When the etch step CF4(g) → CF3 (on 1 O and 1 Sr) + F (on 4 Sr and 1 Ti), with the surface's Ti-O, Sr-O and Sr-O parted (CF4 breaking its C-F bond) on pristine SrO-terminated (001) facet of SrTiO₃ in its tetragonal phase (1.21 nm² slab cell) is calculated with r²SCAN+rVV10, the F-C distance at the transition state (a bond that the reaction breaks) is 1.43 Å and the lower bound on the transition state's imaginary frequency is 378 cm-1.